Simulation summary

α-quartz silicon(IV) oxide (space group P3221), Re_Si, N↑ − N↓ equivalent to 4 μB at q = -1 and 3 μB at q = -2, higher-lying local minimum at q = -2
functional: DD-r²SCAN + one-dimensional multiphonon theory with HSE06 coupling
remark: the spin is unsure; one vibration describes it poorly; the repulsion is overstated; depends on where the coupling is taken; such values missed their lab check badly, and real capture can be far faster
electron trapping cross-section at 300 K, direct multiphonon mechanism, trap charge -1 before capture: 2.4e-18 cm²

beta-Si3N4 (space group P63/m), Ir on Si's site, net spin 1 μB at charge -4 and 0 μB at charge -5
functional: DD-r²SCAN + one-dimensional multiphonon theory with HSE06 coupling
remark: an unsure charge correction; the repulsion is overstated; such values missed their lab check badly, and real capture can be far faster
electron trapping cross-section at 300 K, direct multiphonon mechanism, trap charge -4 before capture: 1.2e-24 cm²

wurtzite gallium mononitride (space group P63mc), Ni_Ga, N↑ − N↓ equivalent to 3 μB at q = 0 and 2 μB at q = -1
functional: HISS + one-dimensional multiphonon theory with HSE06 coupling
remark: from an extrapolated curve; other routes probably dominate; such values missed their lab check badly, and real capture can be far faster
direct non-radiative multiphonon capture cross-section for holes at 300 K, defect initially in charge state -1: 2.2e-17 cm²

indium gallium zinc oxide (space group P2/m), Li_Zn-V_In associate, cations ordered, In site, first shell of 6 O with mean distance 2.19 Å, m_tot = 1 μB at q = -1 and 2 μB at q = -2, metastable (not lowest-energy) state at q = -1
functional: HISS + one-dimensional multiphonon theory with HSE06 coupling
remark: may be a broken-symmetry spin state; one charge is never the lowest (negative U); the carrier changes its orbital on the way; from an extrapolated curve; near or past the s-wave limit, so it only shows fast capture; such values missed their lab check badly, and real capture can be far faster
direct non-radiative multiphonon capture cross-section for holes at 300 K, defect initially in charge state -2: 1.8e-12 cm²